Simulation summary

amorphous O<sub>0.6</sub>Al<sub>0.4</sub>, Al-site Yb; hybrid DFT (HSE06) (remark: this method missed its lab check; a learned potential made the glass; often inside a band); spread (1σ) across sites of the vertical defect level above E<sub>v</sub> for charge 0 to -1 0.35 eV
amorphous SiAlSrO<sub>x</sub>N<sub>y</sub> (Si:Al:Sr = 50:35:15, O:N = 89:11); r2SCAN+rVV10 (remark: a learned potential made the glass; this method failed its lab check; its conductivities tend to be low); Allen–Feldman κ at 600 K 1.04 W/m·K
amorphous Ti<sub>0.56</sub>Si<sub>0.21</sub>Zr<sub>0.17</sub>Ge<sub>0.06</sub>O<sub>2</sub>; DFT (r2SCAN) (remark: a learned potential made the glass); ε(0) 18.730
Co<sub>0.82</sub>Si<sub>0.06</sub>B<sub>0.12</sub> glass; DFT (r2SCAN) (remark: a learned potential made the glass); dens. 8.30 g/cm3
amorphous La<sub>0.27</sub>Te<sub>0.73</sub>O<sub>1.865</sub>; r2SCAN+rVV10 (remark: a learned potential made the glass); Cahill–Pohl κ<sub>min</sub> at 300 K 0.54 W/m·K; Cahill-Pohl lower limit to the thermal conductivity at high T 0.56 W/m·K; v<sub>L</sub> 3.14 km s⁻¹; transverse sound speed c<sub>T</sub> 1.72 km s⁻¹
amorphous Ge14Te36S25Se25; r2SCAN+rVV10 (remark: a learned potential made the glass); c<sub>v</sub> (harmonic, 500 K) 0.290 J g⁻¹ K⁻¹; c<sub>v</sub> (harmonic, 600 K) 0.293 J g⁻¹ K⁻¹
amorphous Ge23Sb23Se29Te25; r2SCAN+rVV10 (remark: a learned potential made the glass); electronic dielectric constant 15.0; static permittivity ε<sub>s</sub> 35.8
amorphous Zr35Hf25La25Ti15 oxide; r2SCAN+rVV10 (remark: a learned potential made the glass; this method failed its lab check; its conductivities tend to be low); Allen–Feldman κ at 600 K 0.970 W/m·K
Ni<sub>0.61</sub>Mg<sub>0.16</sub>Si<sub>0.23</sub> glass; DFT (r2SCAN) (remark: a learned potential made the glass); dens. 6.39 g/cm3
amorphous Al<sub>0.42</sub>Te<sub>0.58</sub>O<sub>1.79</sub>; r2SCAN+rVV10 (remark: a learned potential made the glass); dens. 4.67 g/cm3
amorphous Ge<sub>0.13</sub>Sb<sub>0.35</sub>Te<sub>0.25</sub>Se<sub>0.27</sub>; r2SCAN+rVV10 (remark: a learned potential made the glass; this method failed its lab check; its conductivities tend to be low); thermal conductivity at 300 K from Allen-Feldman theory 0.158 W/m·K; thermal diffusivity D at T = 300 K 0.124 mm²/s
amorphous SiSrO<sub>x</sub>N<sub>y</sub> (Si:Sr = 68:32, O:N = 86:14); a learned potential; ρ<sub>mass</sub> 3.175 g/cm3; number density of atoms 68.432 atoms/nm³; mean coordination of the cations 4.914
amorphous In<sub>0.17</sub>Sb<sub>0.12</sub>Te<sub>0.63</sub>Se<sub>0.08</sub>; r2SCAN+rVV10 (remark: a learned potential made the glass); electronic dielectric constant 16.3; static permittivity ε<sub>s</sub> 40.4
amorphous O<sub>0.6</sub>Sr<sub>0.2</sub>Ti<sub>0.2</sub>, Ti-site Ge, average over sites; hybrid DFT (HSE06) (remark: this method missed its lab check; a learned potential made the glass; only 3 of 6 sites gave a value); vertical trap level above the valence band edge for q = +1 → 0 2.67 eV; E<sub>C</sub> − E<sub>t</sub>, vertical transition +1 → 0 2.15 eV
amorphous Ta<sub>0.78</sub>Nb<sub>0.12</sub>Hf<sub>0.1</sub>O<sub>2.45</sub>; r2SCAN+rVV10 (remark: a learned potential made the glass); mass density ρ<sub>m</sub> 7.156 g/cm3; Young's modulus 89.220 GPa; average cation coordination 5.613; average bond length 1.974 angstrom; formation energy per atom -3.053 eV per atom
amorphous Ge<sub>0.32</sub>Sb<sub>0.34</sub>Te<sub>0.34</sub>; r2SCAN+rVV10 (remark: a learned potential made the glass; this method failed its lab check; its conductivities tend to be low); Allen–Feldman κ at 100 K 0.148 W/m·K; Allen–Feldman κ at 150 K 0.154 W/m·K; Allen–Feldman κ at 200 K 0.156 W/m·K; Allen–Feldman κ at 250 K 0.157 W/m·K; Allen–Feldman κ at 400 K 0.159 W/m·K; Allen–Feldman κ at 500 K 0.159 W/m·K